Compound, Symmetry, Functional, Result
Cr1 Ru5 Ti6, "Immm, orthorhombic", DFT (r2SCAN), formation energy from the elements -0.7 eV per atom
Ge1 La2 Pd3 Sn4, "P4̄m2, tetragonal", DFT (r2SCAN), DOS at E_F 0.46 per eV per atom
B1 Co2 Zn1, "C2/m, monoclinic", DFT (r2SCAN), per-atom electron population of the occupied Co(3d) states 7.9; DOS-weighted average of E − E_F over occupied Co 3d states -2.50 eV; per-atom electron population of the occupied Zn(3d) states 10; DOS-weighted average of E − E_F over occupied Zn 3d states -7.55 eV; per-atom electron population of the occupied B(2p) states 2.8; DOS-weighted average of E − E_F over occupied B 2p states -5.45 eV
Rh1 V1 Zr2, "P4/mmm, tetragonal", DFT (r2SCAN), Drude plasma frequency 3.17 eV; rms electron group velocity at E_F 2.77 ×10⁵ m/s; resistivity–mean free path product (ρλ) 15.9 ×10⁻¹⁶ Ω m²; smallest principal plasma frequency 2.83 eV; ħω_p (max) 3.33 eV; electrical resistivity times electron mean free path (ρ·λ) for transport along the best axis 14.0 ×10⁻¹⁶ Ω m²
Y2MgHfN, P4/mmm, DFT (r2SCAN), DOS at E_F 0.78 per eV per atom
SrNiPdAs2, I-4m2, DFT (r2SCAN), DOS at E_F 0.45 per eV per atom
Ba4As2Te, I41/amd, r²SCAN+rVV10, V_zz at the Ba nucleus 1.31 ×10²¹ V/m²; quadrupole asymmetry parameter for barium 0.29; absolute value of the nuclear quadrupole coupling constant of barium 7.47 MHz; highest ν_NQR(Ba) 3.79 MHz; V_zz at the As nucleus -3.88 ×10²¹ V/m²; quadrupole asymmetry parameter for arsenic 0.93
CoGa, C2/m, DFT (r2SCAN), DOS at E_F 0.38 per eV per atom
HfNiSi2, Immm, DFT (r2SCAN), DOS at E_F 0.46 per eV per atom
Co3 Ni2 Y1, "P6/mmm, hexagonal", DFT (r2SCAN), D_calc 7.78 g/cm³
Ba2 Mg12 Si7, "P3̄, trigonal", DFT (r2SCAN), r²SCAN bandgap excluding SOC 0.35 eV
Pd5Cu2Te, I4/mmm, DFT (r2SCAN), DOS at E_F 0.34 per eV per atom
Ge2 La6 Sn1 Te3, "C2/m, monoclinic", r²SCAN+rVV10, Bader volume averaged over La sites 24.6 Å^3; Bader volume averaged over Sn sites 43.5 Å^3; Bader volume averaged over Ge sites 38.6 Å^3; Bader volume averaged over Te sites 44.0 Å^3
Cr1 H6 K1 Na2, "P2₁/c, monoclinic", r²SCAN shifted to the HSE06 gap, "photon energy at which the direct absorption coefficient reaches 1 μm⁻¹ 4.60 eV; calculated absorption threshold measured from the band-gap energy 0.50 eV; photon energy at which the direct absorption coefficient reaches 10 μm⁻¹ 5.13 eV; direct absorption coefficient at 589 nm 0.00 per μm; ideal solar cell efficiency η (thickness L = 0.5 μm, direct absorption) 0.0 %"
La2 Ni1 O6 Sn1, "P2₁/c, monoclinic", r²SCAN+U shifted to the HSE06 gap, "photon energy at which the direct absorption coefficient reaches 1 μm⁻¹ 5.15 eV; calculated absorption threshold measured from the band-gap energy 0.38 eV; photon energy at which the direct absorption coefficient reaches 10 μm⁻¹ 5.83 eV; direct absorption coefficient at 589 nm 0.00 per μm; ideal solar cell efficiency η (thickness L = 0.5 μm, direct absorption) 0.0 %"
Cu4 Hf2 Si4 Ti1, "Immm, orthorhombic", DFT (r2SCAN), Bader volume averaged over Hf sites 13.4 Å^3; Bader volume averaged over Ti sites 11.3 Å^3; Bader volume averaged over Cu sites 12.9 Å^3; Bader volume averaged over Si sites 16.7 Å^3
Fe1 Ir6 Mg1, "P4/mmm, tetragonal", DFT (r2SCAN), per-atom electron population of the occupied Fe(3d) states 6.5; DOS-weighted average of E − E_F over occupied Fe 3d states -3.55 eV; per-atom electron population of the occupied Ir(5d) states 8.0; DOS-weighted average of E − E_F over occupied Ir 5d states -3.24 eV
KV5S8, Cm, DFT (r2SCAN), shear elastic modulus 41.4 GPa; Young's modulus of elasticity 102 GPa; Poisson's ratio 0.24; D_calc 3.57 g/cm³; inverse volume compressibility 63.6 GPa; A_U 0.34
C₁₄H₁₂BrNO₂, "Pc, monoclinic", r²SCAN+rVV10, ⟨q_Bader⟩(C) 0.17 e; ⟨q_Bader⟩(H) 0.12 e; ⟨q_Bader⟩(O) -1.19 e; ⟨q_Bader⟩(N) -1.34 e; ⟨q_Bader⟩(Br) -0.08 e
Ga1 Mg9 Sn2, "P4/mmm, tetragonal", DFT (r2SCAN), maximum ρλ over the transport axes 14.3 ×10⁻¹⁶ Ω m²
F9 Ni1 Tl3 Zn2, "P3̄m1, trigonal", r²SCAN+U, m*_DOS (electrons) 2.8 m_e; effective density of states in the conduction band at room temperature 1.2e+20 cm⁻³; splitting between the lowest CB and the next like-spin CB 0.18 eV; effective mass of holes 1.9 m_e; DOS effective mass m*_DOS (holes) 5.9 m_e; effective valence band density of states (300 K) 3.6e+20 cm⁻³
Br2 H6 Mg1 N2, "Pnma, orthorhombic", hybrid DFT (HSE06), calculated band gap 5.6 eV
Ce2 O9 Si1 Ti2, "C2/m, monoclinic", r²SCAN+U, formation energy relative to the convex hull 1 meV atom⁻¹; D_calc 5.28 g/cm³
Cu1 Ni1 Sn2, "Pmma, orthorhombic", DFT (r2SCAN), per-atom electron population of the occupied Sn(5p) states 2.7; DOS-weighted average of E − E_F over occupied Sn 5p states -3.45 eV
Y2Fe4Co13, R3m, DFT (r2SCAN), ⟨q_Bader⟩(Y) 1.70 e; ⟨q_Bader⟩(Fe) 0.09 e; ⟨q_Bader⟩(Co) -0.29 e
Mg3 Pt2 Y4, "P2/m, monoclinic", DFT (r2SCAN), colour parameter L* 77; CIELAB a* 0.00; b* value 4; C* value in CIELAB color space 4
Rb3K4LiCl8, C2/m, r²SCAN+rVV10 shifted to the HSE06 gap, long-wavelength limit of the optical refractive index n_∞ 1.56; high-frequency relative permittivity 2.42; refractive index at 589 nm 1.57; optical anisotropy Δn in the long-wavelength limit 0.002; birefringence at 589 nm 0.002; Abbe's number 50
Au4 Ca3 Si2, "C2/m, monoclinic", DFT (r2SCAN), atomic volume 22 Å³ per atom
Ag2 F8 K1 Sn1, "P2/m, monoclinic", DFT (r2SCAN), Bader volume averaged over K sites 18.5 Å^3; Bader volume averaged over Ag sites 18.7 Å^3; Bader volume averaged over Sn sites 9.3 Å^3; Bader volume averaged over F sites 14.7 Å^3
MoRu7, P-6m2, DFT (r2SCAN), ⟨q_Bader⟩(Mo) 0.84 e; ⟨q_Bader⟩(Ru) -0.12 e
Ga1 H1 Sn1 Sr1, "P3m1, trigonal", r²SCAN shifted to the HSE06 gap, refractive index at 589 nm (E ⊥ c) 4.97; refractive index for 589 nm light polarised parallel to the c-axis 3.96
Hf2 Si2 V1, "P4/mbm, tetragonal", DFT (r2SCAN), absolute value of the nuclear quadrupole coupling constant of vanadium 1.56 MHz; highest ν_NQR(V) 0.322 MHz; V_zz at the Si nucleus 2.04 ×10²¹ V/m²; quadrupole asymmetry parameter for silicon 0.19